DFT results

formula & symmetry & case & functional & remark & density of states within about 0.4 eV of the Fermi energy [states/eV per atom] \\
\hline
Ti$_{8}$C$_{5}$ & R$\bar{3}$m & - & DFT-PBEsol & - & 0.508 \\
W$_{4}$GaS$_{8}$ & F$\bar{4}$3m & +1.5% biaxial strain in the (001) plane, other dimensions held & DFT-PBEsol & doubtful: the average over energy may be far from the value at the Fermi level itself, and can even change the other way & 0.378 \\